Calculated properties

Q: What does r2SCAN+rVV10 give for Ga2TeSe4 [I4/m] (remark: without LO-TO splitting)?
A: The maximum zone-center phonon frequency (no LO-TO splitting) is 289 1/cm.

Q: What does HSE06 hybrid DFT give for CuTi₂O₅ [C2/c]?
A: The ε∞ is 5.34, the refractive index n is 2.31, the birefringence δ is 0.093, the normal-incidence reflectivity from ε∞ is 0.157 and the electronic polarizability is 11.9 Å³ per formula unit.